{"compound": "tetragonal TaPd", "space_group": "P4/nmm", "system": "In_Pd defect, substituted fraction x = 1/16", "method": "rev-vdW-DF2", "remark": "doubtful: it includes the strain energy of another functional's geometry", "substitution energy [eV]": 1.5}
{"compound": "hexagonal silver aluminate", "space_group": "P6₃/mmc", "system": "Au_Ag defect, substituted fraction x = 1/8", "method": "DFT-PBEsol", "substitution energy [eV]": 0.2}
{"compound": "cubic Ti₂FeIr", "space_group": "Fm-3m", "system": "Ru_Fe defect, substituted fraction x = 1/8", "method": "DFT-r2SCAN", "remark": "doubtful: it includes the strain energy of another functional's geometry", "substitution energy [eV]": -1.1}
{"compound": "tetragonal Mo₅Sb₄", "space_group": "I4/m", "system": "Sn_Sb defect, substituted fraction x = 1/12", "method": "PET-MAD-S 1.6 (machine-learned potential)", "substitution energy [eV]": 0.3}
{"compound": "monoclinic lanthanum diselenide", "space_group": "C2/m", "system": "Sb_Se defect (next to 4 La and 1 Se), substituted fraction x = 1/16", "method": "PBEsol+D3(BJ)", "remark": "doubtful: it includes the strain energy of another functional's geometry", "substitution energy [eV]": 2.3}
{"compound": "cubic copper(I) hexafluoroantimonate", "space_group": "Fm-3m", "system": "Ti_Sb defect, substituted fraction x = 1/4", "method": "PET-OMat-S (machine-learned potential)", "substitution energy [eV]": -5.1}
{"compound": "tetragonal RbK₂TeH", "space_group": "P4/mmm", "system": "Se_Te defect, substituted fraction x = 1/8", "method": "DFT-HSE06", "substitution energy [eV]": 0.0}
{"compound": "tetragonal SrMgAu₅", "space_group": "I-4m2", "system": "Cd_Mg defect, substituted fraction x = 1/4", "method": "DFT-HSE06", "substitution energy [eV]": 0.7}
{"compound": "rocksalt yttrium nitride", "space_group": "Fm-3m", "system": "Ce_Y defect, substituted fraction x = 1/16", "method": "SevenNet-l3i5 (machine-learned potential)", "substitution energy [eV]": 0.2}
{"compound": "rhombohedral ordered In₀.₂₅Al₀.₇₅As₀.₃₇₅Sb₀.₆₂₅", "space_group": "R3m", "system": "Si_Sb defect (site 5 of 5), substituted fraction x = 1/15", "method": "DFT-PBEsol", "remark": "doubtful: it relaxed to a cell whose proportions differ from the given one's by over 8%", "substitution energy [eV]": 1.0}
{"compound": "rhombohedral La₂Rh₃Zn", "space_group": "R-3m", "system": "In_Zn defect, substituted fraction x = 1/4", "method": "PET-MAD-S 1.6 (machine-learned potential)", "substitution energy [eV]": 0.0}
{"compound": "tetragonal TiFeO₄", "space_group": "I-4m2", "system": "Os_Fe defect, substituted fraction x = 1/5", "method": "r2SCAN+rVV10", "remark": "doubtful", "substitution energy [eV]": 0.0}